formula	symmetry	system	theory	remark	formation enthalpy [eV]
Zr3SSe5	P3m1	neutral O interstitial, 36-atom cell, from the pure elements	rVV10	-	-1.81
Cd2Zn4S3Te3	P3m1	neutral vacant S site (Va_S) (next to 4 Zn), 48-atom cell, from the pure elements	vdW-DF3-opt2	doubtful: it includes the strain energy of another functional's geometry	3.15
FeTa2S6	C2/m	neutral vacant Ta site (Va_Ta), 27-atom cell, from the pure elements	HSE06	doubtful: it includes the strain energy of another functional's geometry	6.36
Si13C	Imm2	neutral C on the Si site (C_Si) (site 3 of 7), 28-atom cell, C-rich	HSE06	doubtful: it includes the strain energy of another functional's geometry	2.42
Rh4CuZnGa2	P4/mmm	neutral Rh-on-Zn antisite, 32-atom cell, from the pure elements	HSE06	doubtful: it includes the strain energy of another functional's geometry	1.92
ZrNb5N6	R32	neutral vacant Nb site (Va_Nb) (site 2 of 2), 48-atom cell, from the pure elements	SevenNet-l3i5 (machine-learned potential)	-	2.11
In4Ga3AlSe8	P-42m	neutral Al on the In site (Al_In), 32-atom cell, from the pure elements	PET-MAD-S 1.6 (machine-learned potential)	-	0.61
Ti3Rh2In3	P-62m	neutral interstitial B (B_i), 24-atom cell, from the pure elements	HSE06	doubtful: it includes the strain energy of another functional's geometry	0.96
CoPtNi2Al4	I4/mmm	neutral vacant Al site (Va_Al), 32-atom cell, from the pure elements	PET-OMat-S (machine-learned potential)	-	2.03
Pb2SnS2Te	P-3m1	neutral Te on the S site (Te_S), 24-atom cell, from the pure elements	LAK	-	0.23
Pb5Sn3S8	Pmm2	neutral Sn on the Pb site (Sn_Pb) (site 1 of 4), 32-atom cell, from the pure elements	PET-OMAD-S (machine-learned potential)	-	0.17
Zr6Ti12O	R-3m	neutral vacant Ti site (Va_Ti) (13-fold site), 38-atom cell, from the pure elements	PBEsol	-	2.13
Si7Ge3Sn4	P1	neutral vacant Ge site (Va_Ge) (next to 3 Si and 1 Sn), 28-atom cell, from the pure elements	r²SCAN	doubtful: a label or description may not fit the structure that was computed	1.30
SrNiGe3	I4mm	neutral Sr vacancy, 25-atom cell, from the pure elements	rev-vdW-DF2	doubtful: it includes the strain energy of another functional's geometry	2.88
Sr2MgAu3Al4	P-4m2	neutral Mg on the Au site (Mg_Au) (4-fold site), 30-atom cell, from the pure elements	PBEsol	-	1.18
Ti5InGa2	I4/mcm	neutral In on the Ti site (In_Ti) (11-fold site), 32-atom cell, from the pure elements	r²SCAN	-	0.47
PbCdOCl2	P21/c	neutral Cd on the Pb site (Cd_Pb), 40-atom cell, from the pure elements	r2SCAN+rVV10	doubtful: it includes the strain energy of another functional's geometry	1.25
Sr3Mg2Au4Ga2	P-3m1	neutral vacant Sr site (Va_Sr) (12-fold site), 33-atom cell, from the pure elements	r²SCAN	-	3.18
Cd5ZnS4Se2	Pmm2	neutral Zn on the Cd site (Zn_Cd) (next to 3 S and 1 Se), 24-atom cell, from the pure elements	r2SCAN+D3(BJ)	-	-0.19
SrRh2O6	P-31m	neutral Sr interstitial, 27-atom cell, from the pure elements	HSE06	doubtful: it includes the strain energy of another functional's geometry	-5.23
Pb6S2Se3Te	P-3m1	neutral vacant Se site (Va_Se) (site 2 of 2), 36-atom cell, from the pure elements	PET-MAD-S 1.6 (machine-learned potential)	-	2.79
CaMg8Al4	C2/m	neutral interstitial Ca (Ca_i), 26-atom cell, from the pure elements	r²SCAN	-	2.16
ScRhIn5	P4/mmm	neutral interstitial H (H_i), 28-atom cell, from the pure elements	PBEsol	-	0.41
MgCu6Al	P-6m2	neutral Mg-on-Cu antisite (site 2 of 2), 24-atom cell, from the pure elements	r²SCAN	-	0.55
BaTiAs2O8	P-3	neutral vacant As site (Va_As), 36-atom cell, from the pure elements	PBEsol	-	6.94
Zr2NbPt9	P4/mmm	neutral interstitial C (C_i), 24-atom cell, from the pure elements	r²SCAN	-	2.40
ordered Hf2In0.5Ga0.5	P4/mcc	neutral interstitial In (In_i), 24-atom cell, from the pure elements	r²SCAN	-	3.35
LaTa2Ir2	I4/mmm	neutral Ir on the Ta site (Ir_Ta), 25-atom cell, from the pure elements	r2SCAN+SOC	doubtful: it includes the strain energy of another functional's geometry	0.77
ordered PbSe0.25Te0.75	Pmmm	neutral interstitial O (O_i), 32-atom cell, from the pure elements	r²SCAN	-	-0.61
Zr4Co7Ge6	Im-3m	neutral Zr on the Co site (Zr_Co) (6-fold site), 34-atom cell, from the pure elements	PBEsol	-	1.22
Sc2InAlN4	P4/mmm	neutral In vacancy, 32-atom cell, from the pure elements	HSE06	doubtful: it includes the strain energy of another functional's geometry	5.37
Ir3Ni	P-6m2	neutral Ni on the Ir site (Ni_Ir) (next to 9 Ir and 3 Ni), 36-atom cell, Ir-rich	SevenNet-0 (machine-learned potential)	-	0.00